Calculated properties

MEAM (force field) gives the (001) surface of B1 aluminum nitride (d_slab = 18.2 Å) a surface energy of 1.58 J/m².
SevenNet-l3i5 (machine-learned potential) predicts that the (110) surface of TiNbRu2 (Fm-3m) (d_slab = 6.6 Å) has a surface energy of 1.64 J/m².
SevenNet-0+D3(BJ) (machine-learned potential) gives the (111) surface of Mg2OsH6 (Fm-3m) (d_slab = 15.3 Å) a surface energy of 0.71 J/m².
r2SCAN predicts that the (110) surface of half-Heusler ScPdSb (d_slab = 8.9 Å) has a surface energy of 1.32 J/m².
MACE-MPA-0 (machine-learned potential) gives the (100) surface of TiPdSi2 (Pmn21) (d_slab = 5.9 Å) a surface energy of 1.29 J/m².
LDA predicts that the (100) surface of ThRu2Ge2 (I4/mmm) (8.5 Å film) (remark: doubtful: it includes the strain energy of another functional's geometry) has a surface energy of 2.12 J/m².
EAM (force field) predicts that the (110) surface of NiAg (Pm-3m) (d_slab = 12.7 Å) has a surface energy of 1.05 J/m².
PET-OMat-S (machine-learned potential) gives the (11-20) surface of SrCu2Ga (R-3m) (6.4 Å film) a surface energy of 0.85 J/m².
PBE predicts that the (11-20) surface of NiPt (P-6m2) (d_slab = 8.2 Å) has a surface energy of 1.86 J/m².
LDA predicts that the (10-10) surface of Pb5Sb (R32) (d_slab = 6.9 Å) (remark: doubtful: it includes the strain energy of another functional's geometry) has a surface energy of 0.41 J/m².
PBEsol gives the (11-20) surface of LiScS2 (R-3m) (d_slab = 5.5 Å) (remark: doubtful: it includes the strain energy of another functional's geometry) a surface energy of 1.08 J/m².
r²SCAN+SOC predicts that the (11-20) surface of InBP2 (P3m1) (d_slab = 3.7 Å) (remark: doubtful: it includes the strain energy of another functional's geometry) has a surface energy of 0.14 J/m².